{"compound": "Heusler Ni2VGa", "method": "RPA on RPBE's orbitals, for r²SCAN's lowest face", "surface formation energy calculated within the random-phase approximation (RPA) [J m⁻²]": 2.10}
{"compound": "Ag2In2SeS3", "space_group": "C2", "method": "DFT-r2SCAN", "total magnetic moment per atom [μ_B/atom]": 0.0}
{"compound": "HfAu4", "space_group": "Pnma", "method": "DFT-r2SCAN", "total magnetic moment per atom [μ_B/atom]": 0.0}
{"compound": "Ca3Al2O6 (tricalcium aluminate)", "space_group": "R-3", "system": "(21-31) facet", "method": "DFT-r2SCAN", "specific surface energy [J m⁻²]": 1.2}
{"compound": "Zr2Ni6Cu", "space_group": "C2/m", "method": "DFT-r2SCAN", "formation enthalpy [eV atom⁻¹]": -0.4}
{"compound": "Ni15PdAl4", "space_group": "P4/mmm", "method": "DFT-r2SCAN", "shear elastic modulus [GPa]": 97, "Young's modulus [GPa]": 251}
{"compound": "ScInTe3", "space_group": "Cmc2_1", "method": "optB86b-vdW", "atomic volume [Å³ per atom]": 33}
{"compound": "BaAl11", "space_group": "I4_1/amd", "method": "DFT-r2SCAN", "atomic volume [Å³ per atom]": 19}
{"compound": "Zr2CdTl", "space_group": "Cmmm", "method": "DFT-r2SCAN", "total magnetic moment per atom [μ_B/atom]": 0.0}
{"compound": "MgCrTi(PO4)3", "space_group": "R3c", "method": "r²SCAN+U+rVV10", "formation enthalpy [eV atom⁻¹]": -2.7}
{"compound": "Sc7Ir2S2 (011)", "space_group": "Imm2", "method": "DFT-r2SCAN", "specific surface energy [J m⁻²]": 1.0}
{"compound": "Nb5Si3 (pentaniobium trisilicide)", "space_group": "I4/mcm", "system": "single chromium impurity atom", "method": "DFT-r2SCAN", "dilute heat of solution of Cr [eV]": -0.13, "chromium solution energy E_sol at saturation [eV]": 0.07, "Cr solute misfit volume ΔV [Å3]": -5.1}
{"compound": "rock-salt zirconium nitride", "method": "DFT-r2SCAN", "density [g/cc]": 7.25, "crystal binding energy relative to isolated atoms [eV atom⁻¹]": 7.18, "density of states at the Fermi energy [per eV per atom]": 0.325, "observed": "density = 7.35 g/cm³ (theoretical full density), cohesive energy = 7.25 eV per atom (NaCl type)"}
{"compound": "scheelite-type calcium molybdate (001)", "space_group": "I4_1/a", "method": "G0W0 from r²SCAN, with the vacuum from r²SCAN", "EA (G0W0, most stable surface) [eV]": 3.18, "E_vac − E_VBM (G0W0, lowest-energy surface) [eV]": 8.89}
{"compound": "Ag3InGa2Se6", "space_group": "I-4", "system": "Cl in an interstitial position (Cl_{i})", "method": "the study of a defect (r²SCAN+rVV10, against HSE06's band edges)", "mid-gap defect formation energy in the most favourable chemical-potential limit [eV]": 2.01, "interstitial E_f at EF = Eg/2 (elemental chemical potential) [eV]": 0.64}
{"compound": "MnFeB (131)", "space_group": "Fmmm", "method": "DFT-r2SCAN", "specific surface energy [J m⁻²]": 2.3}